Formula & Symmetry & Case & Functional & Remark & Result & experimental value \\
\hline
epsilon-Ag3Sn & - & (1 0 0) face, film 7.2 angstroms in thickness & DFT (PBE) & doubtful: it includes the strain energy of another functional's geometry & surface energy 0.7 J/m2 & - \\
WC & P63/mmc & (10-10) surface, 12.6 Å film & DFT (PBEsol) & - & work function 4.6 eV & WC (P-6m2): work function = 3.6 eV (Richardson value, A = 2.7 A/cm2K2, thermionic emission) \\
tetragonal In & #139 & (0 0 1) face, film 18.0 angstroms in thickness & DFT (PBEsol) & - & work function 4.0 eV & In (I4/mmm): work function = 4.1 eV \\
hexagonal AgMg2 & #194 & - & DFT (r2SCAN) & - & density of states within about 0.4 eV of the Fermi level 0.265 states/eV per atom; highest zone-centre vibration of the computed cell 455.9 cm⁻¹ & - \\
Li3Mg3Ag2 & Amm2 & Au substituting for Mg (site 1 of 2), 16.7% Au & vdW-DF-C09 & - & density of states within about 0.4 eV of the Fermi level 0.361 states/eV per atom & - \\
WMo3Te8 & Pmm2 & neutral Mo-on-Te antisite (site 3 of 4), 24-atom cell & DFT (PBE) & - & net spin moment of the cell 0.060 μB; largest spin moment on one atom 0.036 μB & - \\
MgZn2Te3 & Imm2 & In substituting for Zn, 1 in 10 & AM05 & doubtful: it includes the strain energy of another functional's geometry & substitution energy 1.0 eV & - \\
rhombohedral Cd2HfGeO6 & #146 & - & MACE-MPA-0+D3(BJ) (machine-learned potential) & - & volume 12 Å³/atom & - \\
Au & - & (110) thin film, ≈9 Å thick, Au → Ni substitution at the outermost Au sites & DFT (PBEsol) & - & work function 4.8 eV & - \\
AlW2 & Fmmm & (001) surface, 13.1 Å film & PET-OMAD-S (machine-learned potential) & - & surface energy 3.9 J/m2 & - \\
monoclinic Si2CGe & #8 & (0 1 0) face, film 8.5 angstroms in thickness & PET-OMat-S (machine-learned potential) & - & surface energy 1.0 J/m2 & - \\
NbMo3S8 & P-6m2 & neutral S vacancy (site 4 of 4), 36-atom cell, from the pure elements & optB88-vdW & doubtful: it includes the strain energy of another functional's geometry & formation energy 2.6 eV & - \\
tetragonal ZrNbCN & #123 & neutral C vacancy, +3.6% biaxial strain in the (001) plane of the ordered structure, 32-atom supercell, referenced to the pure elements & DFT (PBEsol) & - & formation energy 0.0 eV & - \\
PbSnBr2I2 & R3m & neutral I vacancy (next to 3 Sn), 24-atom cell & PBE+D3(BJ) & - & mean outward shift of the defect site's first shell of neighbours -0.234 Å; largest shift of a host atom 0.366 Å & - \\
monoclinic Ti4Ni4SnGeSi2 & #6 & - & DFT (PBE) & - & density of states within about 0.4 eV of the Fermi level 0.586 states/eV per atom; energy of mixing from Ti2Ni2GeSi and Ti2Ni2SnSi in the Pmn21 structure 13.67 meV/atom & - \\
ScInO3 & R3c & (11-20) surface, 10.8 Å film & HSEsol & - & ionization energy 7.6 eV & - \\
NiSn & Pnma & (110) surface, 9.6 Å film & DFT (LDA) & - & density of states within about 0.2 eV of the Fermi level 0.513 states/eV per atom & - \\
monoclinic Hf2TiIrSi4 & #6 & Zr on the Hf site (site 1 of 2), 12.5% Zr doping & DFT (LDA) & - & density of states within about 0.4 eV of the Fermi level 0.482 states/eV per atom & - \\
EuGe2-type CaSi2 & #164 & (11-20) face, film 15.5 angstroms in thickness & DFT (PBEsol) & - & density of states within about 0.2 eV of the Fermi level 0.261 states/eV per atom & - \\
trigonal NbW3S4Se4 & #156 & neutral W vacancy (site 2 of 3), 36-atom supercell, referenced to the pure elements & MACE-MPA-0 (machine-learned potential) & doubtful: it includes the strain energy of another functional's geometry & formation energy 3.5 eV & - \\
Ni2GeSi & P21 & (001) surface, 14.1 Å film & DFT (PBE) & - & calculated band gap 0.0 eV & - \\
trigonal SnSi2Ge3 & #156 & neutral Si antisite on the Sn site, 24-site supercell & DFT (PBE) & - & mean outward shift of the defect site's first shell of neighbours -0.162 Å; largest shift of a host atom 0.190 Å & - \\
trigonal MoSSe & #164 & two-dimensional structure, number of layers: 4 & r2SCAN+rVV10 & - & electron affinity 4.7 eV & - \\
NaLi3Nb4O12 & R3 & - & DFT (PBEsol) & - & volume 11 Å³/atom & - \\
SnGe3 & P3m1 & - & DFT (PBEsol) & - & volume 26 Å³/atom & - \\
rhombohedral GaSc3O6 & #146 & - & GW (G₀W₀@PBE) & - & calculated band gap 6.5 eV & - \\
monoclinic NiCu3 & #12 & - & DFT (PBEsol) & - & volume 11 Å³/atom & - \\
trigonal In2TeSe & #156 & two-dimensional structure, number of layers: 3 & rev-vdW-DF2 & doubtful & ionization energy 5.6 eV & - \\
hexagonal InGaTe2 & #186 & two-dimensional structure, number of layers: 3 & HSE06@PBE & doubtful & ionization energy 5.0 eV & - \\
monoclinic SiC & #8 & B on the C site (next to 2 C and 2 Si), on 1 of 15 sublattice sites & DFT (PBE) & - & density of states within about 0.4 eV of the Fermi level 0.076 states/eV per atom & - \\
orthorhombic MoPt2 & #71 & - & DFT (r2SCAN) & - & density of states within about 0.4 eV of the Fermi level 0.578 states/eV per atom & - \\
Ca2InN & Cmcm & (001) surface, 12.5 Å film & DFT (r2SCAN) & - & surface energy 0.7 J/m2 & - \\